Computed values

Q: What does LDA give for MgZnO$_2$ (R3m) (remark: doubtful)?
A: The hole effective mass (harmonic mean over directions) is 0.734 m_e.

Task: estimate the HLE16 result for SrAg$_2$Te$_2$ (P$\bar{3}$m1).
Answer: hole effective mass (harmonic mean over directions) 0.434 m_e

Q: What does r2SCAN+D3(BJ) give for Cs$_2$K$_2$OAt$_2$ (I4/mmm) (remark: doubtful)?
A: The hole effective mass (harmonic mean over directions) is 2.706 m_e.

Q: What does r2SCAN give for IrSiTe (P2$_1$/c)?
A: The hole effective mass (harmonic mean over directions) is 0.359 m_e.